DFT results

[Ru(C4H3O6)(OH)(H2O)2] in aqueous solution (octahedral, triplet, ligand bound by 1 alcohol O and 2 carboxyl O, protonated at alcohol O; ligand, in any protonation state: L-tartrate) was studied in B3LYP-D4/C-PCM with 12 explicit outer waters, where its mean bond length from Ru to the ligand's alcohol O equals 1.919 Å, its mean bond length from Ru to the ligand's carboxyl O equals 2.014 Å, its mean bond length from Ru to hydroxide equals 1.902 Å, its mean bond length from Ru to water equals 2.083 Å, its number of hydrogen bonds donated to the outer waters equals 5 and its number of hydrogen bonds accepted from the outer waters equals 6.